Calculated properties

Within r²SCAN+rVV10, a film of HfO2(111) [Fm-3m] (distorted by relaxation) on NbN(100) [Fm-3m] (remark: this method missed its lab check) is found to have an out-of-plane static permittivity of the film's bulk crystal of 31.9 and an optical dielectric constant of the film's bulk crystal along the film normal of 4.93.

a film of HfO2(10-1) [P21/c] on Mo(110) [Im-3m] was studied in r²SCAN+rVV10 (remark: this method missed its lab check), where its out-of-plane static permittivity of the film's bulk crystal equals 16.1 and its optical dielectric constant of the film's bulk crystal along the film normal equals 4.43.